Simulation summary

rev-vdW-DF2 gives subsurface interstitial N under the Co/Si-terminated CoSi(100) surface (1.3 N atoms/nm², most stable site 2.15 to 4.3 Å deep) a smallest of the three nitrogen vibration frequencies in the rigid-lattice approximation of 421 cm-1, a N local vibrational mode (LVM) frequency, middle of three, host frozen of 619 cm-1 and a frozen-host frequency of the hardest of the three vibrational modes of the nitrogen atom of 836 cm-1. rev-vdW-DF2 predicts that N adsorbed on Si-terminated TaSi2(10-12) (9.8 N/nm² adlayer (10 per cell), weakest-bound atom in its most stable position, in the presence of the other adatoms) (remark: the layer reconstructs the surface, and other reconstructions may be lower) has a smallest of the three nitrogen vibration frequencies in the rigid-lattice approximation of 338 cm-1, a N local vibrational mode (LVM) frequency, middle of three, host frozen of 449 cm-1 and a frozen-host frequency of the hardest of the three vibrational modes of the nitrogen atom of 889 cm-1.